Simulation summary

Cl transport along the Σ5 (001) twist grain boundary in fcc Rh by DFT-PBEsol (remark: the same calculation in r2SCAN missed its lab check; may depend on the cell's width) -> ΔE$_{seg}$ (reference: most stable solute site in bulk Rh, negative = segregation favored) -1.47 eV